First-principles data

Formula; Space group; System; Method; Remark; Result
Ga₃AlSe₂S₂; P3m1; Ga_Se⁰ defect (site 1 of 2), supercell of 32 atoms; rVV10; doubtful: the moment doesn't fit the electron count, so bands are partly filled on this k-mesh; "net spin magnetisation per cell 0.556 μ_B; maximum local spin moment 0.099 μ_B"
PdAu₂Sn₆; -; film, in (100) orientation,, ca. 10 Å thick, in the ordered crystal's own setting, outermost Sn sites occupied by Pb; DFT-LDA; doubtful; DOS near E_F (about ±0.2 eV) 0.529 states/eV per atom
In₃AlGaP₅; C222₁; -; DFT (PBEsol); doubtful: it relaxed to a cell whose proportions differ from the given one's by over 8%; "directionally averaged hole effective mass (harmonic mean) 0.198 m0; alloy formation enthalpy from the I4̄m2 parent compounds In₃Ga₂P₅ and In₃Al₂P₅ 1.145 meV atom⁻¹"
Mg₃Ge₂(101) surface; P4₃2₁2; 9.9 Å thick layer; DFT (r2SCAN); -; WF 3.90 eV
Mg₂SeS; P4̄m2; -; SCAN; -; alloy formation enthalpy from the F4̄3m parent compounds MgSe and MgS 7.317 meV atom⁻¹
InGa₄PAs₄(112̄0) surface; R3m; 8.1 Å thick layer; vdW-DF3-opt1; -; electron affinity (EA) 4.11 eV
Ca₂BN₂F; Pnma; Si_B defect, 1 out of 8; DFT-LDA; -; "net spin magnetisation per cell 1 μ_B; maximum local spin moment 0.425 μ_B"
V₄InC₂As(112̄0) surface; P6̄m2; 4.5 Å thick layer; DFT (r2SCAN); -; DOS near E_F (about ±0.2 eV) 0.531 states/eV per atom
Zr₃VIn₂C₂(112̄0) surface; P3m1; 6.5 Å thick layer; DFT (r2SCAN); -; surface energy σ 1.93 J/m2
NbW3Se8; Pmm2; I substituting for Se (site 2 of 4), 1 in 16; SG4; doubtful: it includes the strain energy of another functional's geometry; substitution energy E_sub 1.12 eV
Bi₂SSeI₂; Pm; free-standing 2D crystal, 1-layer; HSEsol; doubtful; electron affinity (EA) 4.43 eV
Ni5Al; -; (010) film, about 11 Å thick ({110} on the underlying cubic axes), with Cu for the outermost Ni; DFT (PBEsol); -; WF 4.59 eV
Zn₂MnPN₄; Fmm2; Al_Zn defect, 1 out of 8; DFT (PBEsol); doubtful; "net spin magnetisation per cell 0.003 μ_B; maximum local spin moment 3.387 μ_B"
stannite Cu2ZnSiTe4; I-42m; Ag substituting for Zn, 1 in 4; r²SCAN+rVV10; -; substitution energy E_sub 0.83 eV
Zr8N3O2; C2/m; (110) surface, 11.0 Å film; r²SCAN+D3(BJ)-ATM; -; surface energy σ 2.12 J/m2
KLiCu2Br4; I222; (001) surface, 4.2 Å film; hybrid DFT (HSE06); -; calculated band gap E_g 4.16 eV